Simulation summary

compound	system	functional	remark	segregation energy from the ninth atomic layer to the sixth atomic layer (negative if favourable) [eV]
clean Si(001)-2×1, strained by +1.5% in its plane	neutral As atom on Si's site, 2.44 nm² cell	rev-vdW-DF2//r2SCAN+rVV10	r2SCAN+rVV10 missed its lab check; a carrier lies partly on the slab's underside; the reference's carrier lies at the surface, so it depends on that one's depth	-0.1